Computed values

compound	functional	remark	result
pseudomorphic W on bare cubic TaN(100)	rev-vdW-DF2	the same calculation in r2SCAN+rVV10 missed its lab check on wetting; depends on the slab's thickness, as the crystal is unstable; a soft, vacancy-free slab, unlike the real crystal; the slab's layers can slide, which moves energies by 0.2 eV	formation energy per atom of monolayer 1 relative to the unstrained bulk metal (negative = wetting) 1.71 eV; excess surface energy of the monolayer-covered substrate over the bare substrate, bulk-metal reference 2.85 J m-2; Eb per atom at 1 ML vs. free atoms (positive = bound) 7.02 eV
epitaxial Ag strained to the in-plane lattice of Pt(100)	r2SCAN+rVV10	this method missed its lab check on wetting	formation energy per atom of monolayer 1 relative to the unstrained bulk metal (negative = wetting) -0.54 eV; layer 2 addition energy per atom, relative to the equilibrium bulk metal -0.04 eV; layer 3 addition energy per atom, relative to the equilibrium bulk metal 0.00 eV; excess surface energy of the monolayer-covered substrate over the bare substrate, bulk-metal reference -1.12 J m-2; Eb per atom at 1 ML vs. free atoms (positive = bound) 3.71 eV; energy change per atom on swapping the first monolayer with the substrate's outermost layer 0.58 eV
epitaxial V strained to the in-plane lattice of Ni(100)	DFT-PBEsol	the same calculation in r2SCAN+rVV10 missed its lab check on wetting	formation energy per atom of monolayer 1 relative to the unstrained bulk metal (negative = wetting) 0.05 eV; layer 2 addition energy per atom, relative to the equilibrium bulk metal -0.21 eV; layer 3 addition energy per atom, relative to the equilibrium bulk metal 0.17 eV; excess surface energy of the monolayer-covered substrate over the bare substrate, bulk-metal reference 0.13 J m-2; energy change per atom on swapping the first monolayer with the substrate's outermost layer -0.59 eV
epitaxial Ni strained to the in-plane lattice of Os(0001)	r2SCAN+rVV10	this method missed its lab check on wetting	formation energy per atom of monolayer 1 relative to the unstrained bulk metal (negative = wetting) -0.08 eV; layer 2 addition energy per atom, relative to the equilibrium bulk metal 0.22 eV; layer 3 addition energy per atom, relative to the equilibrium bulk metal 0.23 eV; excess surface energy of the monolayer-covered substrate over the bare substrate, bulk-metal reference -0.20 J m-2; Eb per atom at 1 ML vs. free atoms (positive = bound) 4.93 eV; energy change per atom on swapping the first monolayer with the substrate's outermost layer 0.67 eV
epitaxial Co strained to the in-plane lattice of Zn(0001)	DFT-PBEsol	the same calculation in r2SCAN+rVV10 missed its lab check on wetting	formation energy per atom of monolayer 1 relative to the unstrained bulk metal (negative = wetting) 0.96 eV; layer 2 addition energy per atom, relative to the equilibrium bulk metal -0.10 eV; layer 3 addition energy per atom, relative to the equilibrium bulk metal 0.18 eV; excess surface energy of the monolayer-covered substrate over the bare substrate, bulk-metal reference 2.64 J m-2; Eb per atom at 1 ML vs. free atoms (positive = bound) 4.86 eV; energy change per atom on swapping the first monolayer with the substrate's outermost layer -0.76 eV
pseudomorphic Re on Hf(0001)	rev-vdW-DF2	the same calculation in r2SCAN+rVV10 missed its lab check on wetting	formation energy per atom of monolayer 1 relative to the unstrained bulk metal (negative = wetting) 1.19 eV; layer 2 addition energy per atom, relative to the equilibrium bulk metal 0.64 eV; layer 3 addition energy per atom, relative to the equilibrium bulk metal 0.69 eV; excess surface energy of the monolayer-covered substrate over the bare substrate, bulk-metal reference 2.17 J m-2; Eb per atom at 1 ML vs. free atoms (positive = bound) 6.90 eV; energy change per atom on swapping the first monolayer with the substrate's outermost layer -0.88 eV
pseudomorphic Al on clean Ti-terminated TiN(111)	r2SCAN+rVV10	this method missed its lab check on wetting; the slab's magnetism may be an artefact	formation energy per atom of monolayer 1 relative to the unstrained bulk metal (negative = wetting) -0.93 eV; layer 2 addition energy per atom, relative to the equilibrium bulk metal -0.04 eV; layer 3 addition energy per atom, relative to the equilibrium bulk metal 0.04 eV; excess surface energy of the monolayer-covered substrate over the bare substrate, bulk-metal reference -1.92 J m-2; Eb per atom at 1 ML vs. free atoms (positive = bound) 4.67 eV
epitaxial Re strained to the in-plane lattice of Pt(111)	r2SCAN+rVV10	this method missed its lab check on wetting; the slab's magnetism may be an artefact	formation energy per atom of monolayer 1 relative to the unstrained bulk metal (negative = wetting) 0.57 eV; layer 2 addition energy per atom, relative to the equilibrium bulk metal -0.42 eV; layer 3 addition energy per atom, relative to the equilibrium bulk metal 0.09 eV; excess surface energy of the monolayer-covered substrate over the bare substrate, bulk-metal reference 1.37 J m-2; Eb per atom at 1 ML vs. free atoms (positive = bound) 7.39 eV; energy change per atom on swapping the first monolayer with the substrate's outermost layer -0.89 eV
pseudomorphic Fe on Nb(110)	RPBE	the same calculation in r2SCAN+rVV10 missed its lab check on wetting	formation energy per atom of monolayer 1 relative to the unstrained bulk metal (negative = wetting) 0.20 eV; layer 2 addition energy per atom, relative to the equilibrium bulk metal 0.14 eV; layer 3 addition energy per atom, relative to the equilibrium bulk metal 0.35 eV; excess surface energy of the monolayer-covered substrate over the bare substrate, bulk-metal reference 0.41 J m-2; Eb per atom at 1 ML vs. free atoms (positive = bound) 4.07 eV; energy change per atom on swapping the first monolayer with the substrate's outermost layer 0.10 eV
pseudomorphic rhodium on a bare TiN (100) surface	rev-vdW-DF2	the same calculation in r2SCAN+rVV10 missed its lab check on wetting	formation energy per atom of monolayer 1 relative to the unstrained bulk metal (negative = wetting) 1.02 eV; layer 2 addition energy per atom, relative to the equilibrium bulk metal 0.34 eV; layer 3 addition energy per atom, relative to the equilibrium bulk metal 0.17 eV; excess surface energy of the monolayer-covered substrate over the bare substrate, bulk-metal reference 1.83 J m-2; Eb per atom at 1 ML vs. free atoms (positive = bound) 5.09 eV
pseudomorphic Rh on Cu(110)	rev-vdW-DF2	the same calculation in r2SCAN+rVV10 missed its lab check on wetting	formation energy per atom of monolayer 1 relative to the unstrained bulk metal (negative = wetting) 0.69 eV; layer 2 addition energy per atom, relative to the equilibrium bulk metal 0.08 eV; layer 3 addition energy per atom, relative to the equilibrium bulk metal 0.22 eV; excess surface energy of the monolayer-covered substrate over the bare substrate, bulk-metal reference 1.20 J m-2; Eb per atom at 1 ML vs. free atoms (positive = bound) 5.42 eV; energy change per atom on swapping the first monolayer with the substrate's outermost layer -0.42 eV
pseudomorphic Fe on Ti(0001)	DFT-PBEsol	the same calculation in r2SCAN+rVV10 missed its lab check on wetting; the slab's magnetism may be an artefact; a layer relaxed to another structure in this method; includes a change of the substrate itself	formation energy per atom of monolayer 1 relative to the unstrained bulk metal (negative = wetting) 0.27 eV; layer 2 addition energy per atom, relative to the equilibrium bulk metal 0.54 eV; excess surface energy of the monolayer-covered substrate over the bare substrate, bulk-metal reference 0.59 J m-2; Eb per atom at 1 ML vs. free atoms (positive = bound) 5.39 eV; energy change per atom on swapping the first monolayer with the substrate's outermost layer -0.27 eV